Calculated properties

an extra Ni atom in hydrogenated amorphous carbon (a-C:H) with 36% H (charge +1, Fermi level at mid-gap, mean over cells' lowest sites) was studied in HSE06 on r²SCAN geometries (remark: not checked against measurements; the glass is a bond-switching model), where its solution energy relative to a free Ni atom equals -1.56 eV. Within r²SCAN-D4//ωB97X-D3(BJ), the gas-phase dissociative ionization e⁻ + Co(CO)2(NO)(PMe3) → Co(CO)(NO)(PMe3) + CO⁺ + 2 e⁻ (remark: not checked against measurements) is found to have a thermodynamic threshold (T = 0 K) of 15.99 eV. Within DLPNO-CCSD(T)/CBS//B3LYP-D4 plus ωB97M-V/SMD solvation, the aqueous cleavage of the Si-C bond of SiF3-CH2Cl (a cluster model of a low-k film, as made or after a plasma) by OH⁻ (with 3 extra explicit water molecules and 1 M etchant, via an associative route) (remark: this method missed its lab check; the change with temperature is unreliable) is found to have a log10 of the reaction rate per bond in 1/s from the Eyring equation at 80 °C with 1 M etchant of -7.2. An O atom (bonded to 2 In and 2 Zn; 3.47 Å from the defect) at interstitial H (charge +1; as a hydroxyl; nearest metals Zn at 2.5 Å, Zn at 2.5 Å, Zn at 2.5 Å, In at 2.7 Å and In at 2.8 Å) in a-InZnO (In:Zn = 1:1) was studied in HSE06 on r²SCAN geometries (remark: such values missed their lab check; a learned potential made the glass; includes a lasting rearrangement of the glass), where its ¹⁷O C_Q equals 1.85 MHz. Within r²SCAN+rVV10//rev-vdW-DF2, the splitting of surface-bound HI into surface-bound H and I on (112)-oriented, Si-terminated tetragonal WSi2 predosed with fluorine to a surface density of 14.5 atoms/nm² (slab area 1.24 × 10⁻¹⁴ cm² per cell) (remark: the same calculation in rev-vdW-DF2 missed its lab check on clean surfaces' barriers; the layer has a lower arrangement that the search missed; the surface itself rearranges; counts from the reactant's rearranged layer; the top may be too high, as its layer is in a higher form than the reactant's; may include a further rebuilding of the surface) is found to have an energy of the activated complex relative to the reactant in the gas phase of 0.19 eV and a change in transition-state energy from the clean surface, with both energies relative to the gas of 0.57 eV. The reaction C2H2(g) → C2H2* (addition to dangling bonds; one C atom bonds to the bare site) at a bare C atom on otherwise hydrogen-covered diamond (110) surface (with H bound to one C next to the site, in a cell of 1.07 nm²) was studied in RPBE//r²SCAN+rVV10 (remark: r2SCAN+rVV10 missed its lab check on barriers), where its activation energy from the adsorbed state equals 0.77 eV, its transition-state energy relative to the separated reactants equals 0.81 eV, its reverse barrier equals 0.47 eV and its overall reaction barrier, taken as the largest uphill energy difference from any earlier to any later state equals 0.81 eV. Within DD-r²SCAN, an Au atom occupying a Si lattice site (AuSi) in zinc blende silicon carbide (most favourable atomic arrangement for each defect charge) (remark: the spin is unsure; not checked against measurements) is found to have a (+1/0) level relative to the valence band maximum of 0.68 eV, a pressure coefficient of the (+1/0) transition level relative to the valence band maximum of 5 meV/GPa and a pressure coefficient of E_C − ε(+1/0) of -6 meV/GPa. Sc(N(CH3)2)2 adsorbed on Sc/Si-terminated ScSi(010) (axes c < a < b) was studied in rev-vdW-DF2, where its adsorbate net charge from Bader charge analysis equals -0.28 e, its work-function difference between the surface with and without the adsorbate, one adsorbate per 1.16 nm² equals -0.34 eV and its highest harmonic vibrational frequency of the adsorbate equals 2965 cm⁻¹. Within r²SCAN-D4/SMD//B3LYP-D4, wet etching of the Si-C bond of SiF3-CH=CH2 by HF2⁻ (cluster for a low-k film before or after plasma treatment) (with 3 extra explicit water molecules and 1 M etchant, via an associative route) (remark: this method missed its lab check) is found to have an overall free-energy barrier ΔG‡ (25 °C, largest climb from the reactants or any earlier minimum) of 65.8 kJ/mol and a log10 of the reaction rate per bond in 1/s from the Eyring equation at 25 °C with 1 M etchant of 1.3. Within r²SCAN, an O vacancy in amorphous Ga2O3 (32 sampled sites that can trap electrons, Fermi level at the conduction band minimum) (remark: a learned potential made the glass; not checked against measurements) is found to have a percentage of sites whose stable charge state is +2 of 25 %. Within rev-vdW-DF2, Al(CH3)2Cl on Al/Co-terminated CoAl(110) in the presence of preadsorbed CH3 (6.6 × 10¹⁴ cm⁻²) (slab area 0.91 × 10⁻¹⁴ cm² per cell) (remark: this method missed its lab check on clean surfaces; the layer rearranges into a higher form than its reference, and a lower one may exist; an adsorbed state may be short-lived; it may split as it lands) is found to have an adsorption energy relative to that on the clean surface (positive = destabilized) of 0.99 eV. Within PBEsol, the Pd interstitial (Pd(i)) in theta-alumina (at the lowest point of the migration energy curve) (remark: not checked against measurements) is found to have a lowest principal elastic dipole moment at charge 0 (positive sign: defect expands the lattice) of 13.8 eV, an intermediate principal elastic dipole component, charge 0 (sign convention: positive = expansive) of 23.0 eV and a highest principal component of the elastic dipole tensor, P_max (charge state 0, positive for expansion of the host) of 25.3 eV. Within LAK on r²SCAN geometries, Nb-doped MgZnO2 (Pmc2₁), 12.5% Nb_Mg, 2.6×10²¹ cm⁻³ (neutral dopants arranged periodically in an ordered alloy, fixed undoped r2SCAN cell, without spin-orbit interaction) (remark: not checked against measurements) is found to have an ε̄_d(min) − E_V of the Nb d level in the conduction band, minority spin of 6.11 eV, a minority-spin Nb d conduction-band level bottom above the VBM of 5.58 eV, a top of the minority-spin Nb d-derived conduction-band states, measured from the valence band maximum of 7.62 eV, an electron filling of the minority-spin niobium d level within the conduction band of 0.0 % and a Nb weight of the minority-spin Nb d level in the CB of 60 %. Within PBEsol on HSE06 geometries, an Y atom occupying a Hf lattice site (YHf) in ordered Hf0.5Zr0.5O2 (space group Pc) (polar orthorhombic phase, Hf and Zr in alternate (001) planes, charge +1, spin 1, about C1 symmetry, nucleus: Hf with 7 O at 2.01 to 2.20 Å, 2.2 Å from the atom with the most spin) (remark: a lower, rearranged state exists; the defect's images may have set the spin's place) is found to have a spin density integrated over the atom's Voronoi cell of -0.015 electrons. Within HSE06, Zr on Al's site in wurtzite AlN (space group P63mc) (charge 0, spin 1/2, about Cs symmetry, nucleus: Zr with 5 N at 2.06 to 2.74 Å, part of the defect and with the most spin) (remark: not checked against measurements) is found to have a quadrupolar coupling constant of ⁹¹Zr of -22.8 MHz and a quadrupolar asymmetry parameter η_Q of 0.64. Within RPBE//rev-vdW-DF2, the reaction Rh(CH3C(O)CHC(CH2)O)(acac)2* → Rh(acac)2* + CH3C(O)CHC(CH2)O* on Rh(100) (acac: acetylacetonate) (remark: this method puts whole depositions too far uphill) is found to have a reaction energy with each species adsorbed separately of -0.11 eV.